{"compound": "one Cu atom on an ideal, vacancy-free GaSe ML membrane (freestanding)", "method": "rev-vdW-DF2 on r²SCAN+rVV10 geometries", "remark": "not checked against measurements; a trap on the path costs more to leave", "through-sheet diffusion barrier from where the atom lands [eV]": 0.39}
{"compound": "gas-phase reaction BH2N(CH3)2 → BN(CH3)2 + H2", "method": "optB88-vdW//PBE0-D3(BJ)", "remark": "the same calculation in ωB97M-V missed its lab check on main-group barriers", "activation enthalpy of an individual reaction step at 298 K [kJ mol⁻¹]": 359.7}
{"compound": "rhombohedral ZnInGaO4", "space_group": "#160", "system": "silicon-on-gallium substitution (SiGa), ordered structure, charge state +1, phonon-carrier scattering neglected, defect concentration 1×10²⁰ cm⁻³, directionally averaged", "method": "HSE06 (partly with r²SCAN force constants) + T-matrix and Boltzmann transport", "remark": "the same calculation in r2SCAN missed its lab check on dopants that give free carriers; the defect's scattering is probably a little low; the real, disordered material conducts heat much less well", "phonon thermal conductivity k_ph at room temperature for a Casimir length of 20 nm [W/m·K]": 5.52, "phonon thermal conductivity k_ph at room temperature for a Casimir length of 100 nm [W/m·K]": 9.99, "phonon thermal conductivity k_ph at room temperature for a Casimir length of 1000 nm [W/m·K]": 17.1}
{"compound": "wurtzite Al0.67Sc0.33N with Zn on 2.08% of the cation sites and Si on 2.08% of the cation sites", "system": "stress-free, one quasi-random Al30Sc16SiZnN48 cell", "method": "HSE06 hybrid DFT", "remark": "this method missed its lab check", "calculated electronic band gap (counting any defect levels) [eV]": 4.5}